Computed values

compound & space group & system & functional & remark & result \\
\hline
cubic CdMg3Te4 & P-43m, no. 215 & niobium atom occupying a cadmium lattice site, chemically ordered alloy & r2SCAN+rVV10 & - & closest niobium–tellurium distance, charge state 0 2.83 angstrom; displacement of Nb from the lattice site in charge state 0 0.15 angstrom \\
zinc-blende InP & F-43m & S on P's site next to interstitial H, in its lowest form at each charge & DD-r2SCAN & - & lowest eigenvalue of the elastic dipole tensor in charge state 0 (positive for lattice expansion) 2.2 eV; middle principal value of the elastic dipole tensor Pij at q = 0 (positive = expands the crystal) 2.2 eV; P1 in the 0 charge state (elastic dipole principal values ordered P1 ≥ P2 ≥ P3, positive for dilatation of the crystal) 3.4 eV \\
short-circuited Mo(110)/ZrO2(001)/Mo(110) capacitor with a polar Pca2_1 film & - & 8 cation planes thick, bcc Mo strained to fit the film, abrupt single-domain model, polarization counted from cubic fluorite, with 1 O removed for each outermost cation at its top interface, at the top electrode & r2SCAN+rVV10 & this method missed its lab check; includes any change in the interface's bonding & change in electron Schottky barrier height on polarization reversal (P away from minus toward the electrode) 0.77 eV; effective screening length of the metal–ferroelectric interface 0.072 angstrom \\
otherwise H-terminated Si(001)-(2×1) & - & reaction PCl3(g) → PCl2* + Cl* (dissociative adsorption) at neighbouring atoms of two dimers in one row (bare Si and bare Si), surface supercell of 2.36 nm² & r2SCAN+rVV10 & - & d(P–Si) at the TS (bond formed) 2.44 angstrom; d(Cl–Si) at the TS (bond formed) 2.80 angstrom; R(P-Cl) in the transition-state geometry, bond broken 2.59 angstrom; lower bound on the imaginary vibrational wavenumber of the transition state 104 cm⁻¹ \\
VN & P-6m2 & Ge migration by the vacancy mechanism, on V's site, paired with a vacancy of V & DFT (r2SCAN) & this method missed its lab check; a structure wasn't relaxed in its final electronic state & Q at fixed vacancy concentration 2.09 eV \\
gaseous Nb(iPr)Cl4 & - & name: tetrachloro(isopropyl)niobium & ωB97X-D3(BJ) & - & central atom–ligand distance d(Nb–C) 2.138 angstrom; min. Nb-Cl distance (centre to ligand) 2.257 angstrom; maximum Nb–Cl distance (central atom to ligand) 2.319 angstrom; smallest ∠(C–Nb–Cl) 86 degrees; maximum bond angle θ(C-Nb-Cl) 120 degrees; smallest Cl–Nb–Cl bond angle 90 degrees \\
HfZrO4 & Pc & Al on Zr's site next to Ti on Hf's site, polar orthorhombic phase, Hf and Zr in alternate (001) planes, charge -2, spin 1/2, about C1 symmetry, nucleus: Hf with 7 O at 2.02 to 2.31 Å, 3.78 Å from the atom with the most spin & r2SCAN on HSE06 geometries & - & Voronoi atomic spin population ρ 0.003 electrons \\
bond-breaking step CH3OH* → CH3O* + H* on fluorine-precovered iridium (211), 12.8 F nm⁻² & - & A = 1.09 nm² & optB88-vdW//rev-vdW-DF2 & not checked against measurements; the layer rearranges into a higher form than its reference, and a lower one may exist & reaction energy at infinite separation of the adsorbed species 1.27 eV \\
a 2-atom Re cluster on bare monoclinic HfO2(-111) & - & lowest form found, unreacted with the surface & HSE06+D3(BJ)//r2SCAN+rVV10 & the same calculation in r2SCAN+rVV10 missed its lab check; rests on an intact structure that is metastable against reacting with the surface & Eb = [n E_adatom/slab − E_cluster/slab − (n − 1) E_slab]/n 1.46 eV; reaction energy for cluster(N) → cluster(N−1) + isolated adatom, all adsorbed 2.91 eV; average binding energy per atom of the supported cluster, free-atom reference (positive = bound) 3.20 eV \\
bare (100)-oriented copper surface & - & Cl atom (bonded to 4 Cu of the surface) of reacted HCl (split into Cl (on Cu) and H (on Cu)), surface coverage 0.99 nm⁻² & r2SCAN on r2SCAN+rVV10 geometries & other products may be lower & net Bader charge of the chlorine atom in the ground state -0.57 e; net Bader charge of the core-ionized chlorine atom, core-hole charge included -0.06 e; change in adsorbate Bader electron population from the ground state to the core-hole state (overestimates electron transfer) 0.48 \\
cubic Al2Au & Fm-3m, no. 225 & yttrium atom occupying a gold lattice site, chemical potentials bounded by the elemental phases or spontaneous vacancy formation, competing compounds not considered & optB86b-vdW on r2SCAN geometries & not checked against measurements & defect formation energy of dissolved Y, Au-rich chemical potentials, bulk Y reference 3.01 eV; defect formation energy of dissolved Y, Al-rich chemical potentials, bulk Y reference 1.69 eV \\
interstitial H near the interface of SiO2 on the polar faces of Al0.25Ga0.75N & - & 2.6 Å into the Al0.25Ga0.75N from interface 2, the N face, (000-1), of Al0.25Ga0.75N against SiO2, bonded to 1 N at charge +1, bonded to 3 Al at charge -1 & hybrid DFT (HSE06) & one site in one model; a metastable level; the H stays a proton, with its electrons on the stack's own atoms; its depth differs with its charge; this method missed its lab check; includes rebonding & ET,vert(-1→0) − EV(Al0.25Ga0.75N) 0.68 eV; energy gained by relaxing the defect in charge state 0 from the geometry of charge state -1 1.74 eV; ΔQ (0/-1) 8.0 amu^½ Å \\
rutile GeO2 & P42/mnm, no. 136 & technetium atom occupying a germanium lattice site, charge -1, spin 1, about D2h symmetry, nucleus: O with 2 Ge at 1.83 to 1.85 Å and 1 Tc at 2.01 Å, 2.01 Å from the atom with the most spin, mean of 4 alike & hybrid DFT (HSE06) & - & smallest-magnitude principal value of the ¹⁷O hyperfine tensor 3.34 MHz; ¹⁷O A-tensor eigenvalue of intermediate magnitude 4.06 MHz; ¹⁷O HFC principal value Aii (greatest in magnitude) -8.53 MHz; core-polarization contribution to the ¹⁷O isotropic hyperfine coupling constant 2.74 MHz \\
F-covered Nb(110) at a coverage of 13.0 F atoms/nm², starting from the clean surface & - & reaction 1/2 F2(g) → F(surface), cell area 0.92 nm² & RPBE//r2SCAN+rVV10 & r2SCAN+rVV10 missed its lab check & mean reaction energy between zero coverage and this coverage -4.35 eV; average reaction energy from 9.8 per nm² to this coverage -4.31 eV \\
amorphous In-Ga-Zn oxide (In:Ga:Zn = 3:1:1) & - & In atom (bonded to 4 O; 3.68 Å from the defect) at an O vacancy (charge 0; the missing O was bonded to 2 In and 2 Zn; nearest metals Zn at 1.4 Å, Zn at 1.5 Å, In at 2.4 Å, In at 2.6 Å and Zn at 3.6 Å) & HSE06 on r2SCAN geometries & such values missed their lab check, which had only other elements; a learned potential made the glass & C_Q (e²qQ/h) of ¹¹⁵In -126 MHz \\
bixbyite In2O3 & Ia-3, no. 206 & gallium atom occupying an indium lattice site adjacent to a molybdenum atom occupying an indium lattice site, charge +1, spin 1, on the In site with 6 O at a mean 2.18 Å and the In site with 6 O at a mean 2.19 Å, about C1 symmetry, nucleus: In with 6 O at 2.11 to 2.28 Å, 3.38 Å from the atom with the most spin & hybrid DFT (HSE06) & the isotropic part lacks core polarization & principal ¹¹⁵In hyperfine coupling constant of smallest magnitude 69.3 MHz; indium-115 hyperfine tensor eigenvalue with the second-largest absolute value 69.4 MHz; principal ¹¹⁵In hyperfine coupling constant of largest magnitude 72.8 MHz \\
bare (111)-oriented rhodium surface & - & adsorbed product of the step TiCl3* → TiCl2* + Cl* (earlier: TiCl4 dissociates at its bond to Cl), surface coverage 1.01 nm⁻² & r2SCAN on r2SCAN+rVV10 geometries & the product may have lower forms & Φ_(surface+adsorbate) 4.95 eV \\
amorphous SiO2 with 4.1 OH per nm² & - & band of the bend of OH bonded to Si (the lower in wavenumber of 2 such; 2 modes per cell) at the reacting site after the step O-H* + SiMe3(OEt) → O-SiMe2(OEt)* + CH4, 1.5 nm² cell & DFT (PBEsol) & such values missed their lab check in r2SCAN+rVV10; one small patch, and a learned potential made the glass; the product may have lower forms & intensity-weighted band centre (harmonic) 1098 cm⁻¹ \\
ligand-exchange pathway from VOCl3 + SiH2I2 to VOCl2I + SiH2ClI in the gas phase & - & - & transition-state theory with Eckart tunneling on CCSD(T)//ωB97X-D3(BJ) & not checked against measurements; its basis overbinds saddles with such heavy atoms, so the barrier is probably too low & log10(k∞/cm³ molecule⁻¹ s⁻¹) at 100 °C -28.7; log10(k∞/cm³ molecule⁻¹ s⁻¹) at 200 °C -25.9; log10(k∞/cm³ molecule⁻¹ s⁻¹) at 300 °C -24.0; log10(k∞/cm³ molecule⁻¹ s⁻¹) at 400 °C -22.7 \\
bare (110)-oriented tungsten surface & - & surface W atom (bonded to 10 W, and to Cl of the adsorbate; level with the adsorbate-free surface's top heavy atom; one of 3 alike) beside the adsorbed product of the step SiCl4 → SiCl3* + Cl*, surface coverage 0.88 nm⁻² & r2SCAN+rVV10 & the product may have lower forms & shortest W–W bond 2.69 angstrom; longest W–W bond length 3.19 angstrom; distance from surface W to the bonded Cl atom of the adsorbate 2.58 angstrom \\
cubic CoSi2 & Fm-3m, no. 225 & off-center F on Co's site & RPBE & not checked against measurements & formation energy above that of the most favorable F site, at the Co-rich extreme where the formation energy of a native defect falls to zero 0.23 eV \\
trigonal CW2 & P-31m, no. 162 & vacancy-mediated migration of gallium, W sublattice, paired with V_W, rich limits at the elemental references or the onset of spontaneous vacancy formation, other compounds not considered & DFT (r2SCAN) & this method missed its lab check; diffusion in real samples may be far faster & diffusion activation energy at the equilibrium vacancy concentration under W-rich conditions 3.86 eV; diffusion activation energy at the equilibrium vacancy concentration under C-rich conditions 3.82 eV \\
the reaction Mo(NH2)(PF3)* → Mo(PF3)* + NH2* on Mo/N-terminated β-Mo2N(001) & - & - & harmonic transition-state theory on RPBE//rev-vdW-DF2 & only an estimate, as no saddle converged & log10 of the forward rate coefficient in s⁻¹ at 200 °C 5.4; log10 of the forward rate coefficient in s⁻¹ at 300 °C 6.8; log10 of the forward rate coefficient in s⁻¹ at 400 °C 7.8 \\
MgO & Fm-3m & Rh on Mg's site, in its lowest form at each charge & hybrid DFT (HSE06) & the supercell may bias an open shell's anisotropy; not checked against measurements & ε(0/-1) − E_VBM at ΔV/V = -1.5% (hydrostatic) 4.524 eV; ε(0/-1) − E_VBM at ΔV/V = +1.5% (hydrostatic) 4.357 eV; thermodynamic transition level 0/-1 above the valence band edge for -2% biaxial strain on (001), in the most stable defect orientation 4.705 eV; thermodynamic transition level 0/-1 above the valence band edge for +2% biaxial strain on (001), in the most stable defect orientation 4.347 eV; ε(0/-1) − E_VBM for the lowest-energy orientation under [110] uniaxial stress at -1% strain 4.482 eV; ε(0/-1) − E_VBM for the lowest-energy orientation under [110] uniaxial stress at +1% strain 4.379 eV \\